Simulation summary

r2SCAN predicts that Ta migration by the vacancy mechanism in Ru2Al3 in I4/mmm (on Al's site, paired with a vacancy of Al) (remark: this method missed its lab check; a lower, disordered structure isn't counted) has a Q at fixed vacancy concentration of 1.46 eV.

RPBE on r2SCAN geometries predicts that Hf diffusion by exchange with a vacancy in B₂Ti in P6/mmm (on Ti's site, paired with a vacancy of Ti) (remark: the same calculation in r2SCAN missed its lab check; may not be converged with the cell's size) has a Q at fixed vacancy concentration of 6.30 eV.

RPBE on r2SCAN geometries predicts that Mn migration by the vacancy mechanism in RhAl in Pm-3m (on Al's site, paired with a vacancy of Al) (remark: the same calculation in r2SCAN missed its lab check) has a Q at fixed vacancy concentration of 2.46 eV.

r2SCAN gives W diffusion by exchange with a vacancy in CHf in Fm3̄m (on Hf's site, paired with a vacancy of Hf) (remark: this method missed its lab check; a lower path may be missing) a Q at fixed vacancy concentration of 5.40 eV.

RPBE on r2SCAN geometries gives Pd diffusion by exchange with a vacancy in Al₂Au in Fm3̄m (on Al's site, paired with a vacancy of Al) (remark: the same calculation in r2SCAN missed its lab check) a Q at fixed vacancy concentration of 0.63 eV.

PBEsol on r2SCAN geometries predicts that Y diffusion by exchange with a vacancy in CNb in Fm3̄m (on Nb's site, paired with a vacancy of Nb) (remark: the same calculation in r2SCAN missed its lab check; the ideal crystal is unstable in this method) has a Q at fixed vacancy concentration of 5.24 eV.

optB86b-vdW on r2SCAN geometries predicts that Ca diffusion by exchange with a vacancy in NbSi₂ in P6₂22 (on Si's site, paired with a vacancy of Si) (remark: the same calculation in r2SCAN missed its lab check) has a Q at fixed vacancy concentration of 0.46 eV.

RPBE on r2SCAN geometries predicts that Al migration by the vacancy mechanism in HfB2 in P6/mmm (on Hf's site, paired with a vacancy of Hf) (remark: the same calculation in r2SCAN missed its lab check; may not be converged with the cell's size; an upper bound; a lower path may be missing) has a Q at fixed vacancy concentration of 5.14 eV.